First-principles data

r2SCAN+rVV10 gives the etch step (*Si)3Si• + CH3F(g) → (*Si)3SiF + CH3(g) (the dangling bond taking F from CH3F) on slab of Si(111) whose top-layer atoms are each capped with one H (in-plane cell area of 1.15 nm²) (remark: not checked against measurements) an energy change on adsorption of the intact reactant (negative if bound) of -0.15 eV, an overall reaction energy (isolated reactants to isolated products) of -1.04 eV, an energy of the adsorbed products relative to the separated reactants of -1.14 eV and a desorption energy of the gas-phase product of 0.10 eV.
transition-state theory on r2SCAN+rVV10 predicts that the reaction C4H10N* + H2O → BuNH2 + OH* at a full inhibitor layer of butylamine (bound by BuNH2 → C4H10N* + ½ H2; 6.1 per nm²) on bare Cu(111) surface (lateral cell area 1.48 nm², under 10 Pa of gas) (remark: this method missed its lab check on layers' densities and losses; an unconfirmed saddle; with estimated vibrations) has a lg(k$_{rev}$/s⁻¹), T = 250 °C of 9.1 and a log10 of the reaction probability per surface collision at 250 °C of -5.0.
DD-r2SCAN gives a phosphorus atom occupying an oxygen lattice site ($\mathrm{P_{O}}$) in monoclinic HfO$_{2}$ [#14] (3-coordinate O site, mean O–Hf bond length 2.08 Å, spin-only moments 0 μB (charge +3) and 1 μB (charge +2), charge +3 in a higher-lying local minimum) (remark: it has rearranged away from the named sites; one charge is never the lowest (negative U); one vibration describes it poorly; other motions may carry the capture; the host also self-traps holes; such barriers missed their lab check, and real ones can be far lower) a Marcus activation energy for hole capture by the defect in charge state +2 of 0.33 eV.
DFT (r2SCAN) gives a free-standing 0.64 nm thick (110) film of IrAl [Pm-3m] (3 atomic layers, with 7.9 Cl atoms/nm² adsorbed in an ordered layer on the top face) a relaxed interlayer spacing d_1,2 (layers numbered from the top) of 2.131 angstrom and a relaxed interlayer spacing d_2,3 (layers numbered from the top) of 2.103 angstrom.
LAK + Landauer transport gives the fcc Cu(111)/O/hcp Ru(0001) interface (2.7 interlayer atoms/nm²) (bottom-to-top order, 13:12 surface-cell match, maximum strain 1.4%, 16° twist between close-packed rows of successive crystals) (remark: the same calculation in r2SCAN missed its lab check on sharp joins of pure metals; an idealized interface; a lower structure may exist) a resistance–area product (RA) of 0.965 fΩ m², a mean electron reflection probability for incidence from the lower Cu of 47.2 %, a mean electron reflectance for downward incidence from the upper Ru of 66.2 % and a Landauer conductance per unit area of 0.5873 ×10¹⁵ S/m².
HSE06-D3(BJ)//r2SCAN+rVV10 with a ωB97M-V cluster correction gives the etch step (*O)2SiF2 + SF4(g) → (*O)SiF3 + *OSF3 (SF4 breaking the Si-O back bond; once the site has reacted with 1 HF) on α-cristobalite SiO$_{2}$(101) at a single-silanol coverage of 4.9 groups/nm² (in-plane cell area of 1.63 nm²) (remark: not checked against measurements) an energy change on adsorption of the intact reactant (negative if bound) of -0.46 eV and a ΔE (separated reactants → product) of 0.47 eV.
DFT (r2SCAN) predicts that an O atom (bonded to 1 In and 2 Ga at 1.82 to 2.16 Å) in amorphous In-Ga oxide (In:Ga = 1:5) (defect-free, quenched sample 2) (remark: such values missed their lab check; a learned potential made the glass) has a ¹⁷O NMR quadrupolar coupling parameter C_Q of 6.04 MHz and an electric field gradient asymmetry parameter of 0.84.
HSE06 at r2SCAN's lattice gives a fluorine atom occupying an oxygen lattice site ($\mathrm{F_{O}}$) in α-Al$_{2}$O$_{3}$ [#167] (charge state +1, C2 symmetry) an average F–Al bond length over 2 bonds to the defect F of 1.938 angstrom.
DFT (r2SCAN) gives an In atom (bonded to 5 O; 2.66 Å from the defect) at interstitial H (charge +1; as a hydroxyl; nearest metals Zn at 2.5 Å, Zn at 2.5 Å, In at 2.7 Å, Ga at 3.0 Å and Ga at 3.0 Å) in amorphous InGaZnO4 (cooled at 270 K/ps) (remark: not checked against measurements; a learned potential made the glass; without the cell's charged background, about 0.2 eV higher per unit of positive charge; with the core hole its sign may differ) an initial-state In 1s binding energy relative to the average for indium in the defect-free film of 0.27 eV and an initial-state In 1s core-level binding energy shift relative to the same atom in the defect-free structure of 0.53 eV.
hybrid DFT (HSE06) predicts that the nitrogen–fluorine complex ($\mathrm{N_{O}}$–$\mathrm{F_{i}}$) in bixbyite In$_{2}$O$_{3}$ [#206] (charge -1, spin 1/2, about C1 symmetry, nucleus: In with 5 O at 2.12 to 2.27 Å and 1 F at 2.22 Å, 2.57 Å from the atom with the most spin) (remark: a lower, rearranged state exists) has a quadrupolar coupling constant C$_{Q}$ of ¹¹⁵In of -139 MHz, an asymmetry parameter η of 0.65, an atomic spin population (Voronoi partitioning) of 0.014 electrons, a PAW-sphere s spin population of the atom of -0.006 electrons, a p-orbital spin population in the atom's PAW sphere of 0.003 electrons and a N$_{d}$↑ − N$_{d}$↓ in the atom's PAW sphere of 0.011 electrons.
a collision-limit estimate on PBE0-D3(BJ) predicts that the gas-phase reaction Hf(OMe)4(OH2) → Hf(OMe)4 + H2O (remark: not checked against measurements; at the collision or kT/h limit) has a log₁₀ of the upper-bound high-pressure-limit rate coefficient in s⁻¹ at 300 °C of 13.1 and a log₁₀ of the upper-bound high-pressure-limit rate coefficient in s⁻¹ at 400 °C of 13.1.
hybrid DFT (HSE06) gives a silver atom occupying a silicon lattice site ($\mathrm{Ag_{Si}}$) in alpha-Si$_{3}$N$_{4}$ [#159] (Wyckoff position 6c, coordinated by 4 N at an average distance of 1.74 Å) (remark: less sure for a partly filled d or f shell; the host's gap may be too narrow) a (+/0) CTL above the VBM of 0.31 eV, a (+/0) CTL below the CBM of 5.82 eV, a (0/-) CTL above the VBM of 1.32 eV, a (0/-) CTL below the CBM of 4.82 eV, a (-/2-) CTL above the VBM of 2.14 eV and a (-/2-) CTL below the CBM of 4.00 eV.
r2SCAN+rVV10 gives RuO4 adsorbed on a full inhibitor layer of 1,2,4-triazole (bound by triazole → C2H3N3*; 3.8 per nm²), less one molecule per cell, on bare Ru(0001) surface (supercell area of 1.57 nm²) (remark: not checked against measurements) a molecular adsorption energy (negative if bound) of -4.02 eV.
rev-vdW-DF2 predicts that the reaction NH* + O* → OH* + N* on Si-terminated C54-TiSi2(111) (remark: this method missed its lab check) has a reaction barrier referenced to the separately adsorbed reactants of 0.53 eV.
r2SCAN on r2SCAN+rVV10 geometries predicts that a free-standing (111) film of 5 cation layers cut from polar orthorhombic (Pca21) ZrO2 (polar axis c, with 4 × (O added as a peroxide) on each face per 46 Å² cell) (remark: not checked against measurements) has a relative energy of the parent bulk polymorph, referenced to bulk monoclinic P21/c of 50.0 meV per cation and a vacuum level offset ΔE$_{vac}$ (positive polar face minus negative polar face) of -1.22 eV.
rev-vdW-DF2 predicts that Co(tmeda)Cl adsorbed on Co/Si-terminated CoSi(100) (tmeda: tetramethylethylenediamine) (remark: this method missed its lab check) has a formation energy E$_{f}$ with respect to solid cobalt and gaseous CH$_{4}$, NH$_{3}$, HCl and H$_{2}$ of 2.83 eV.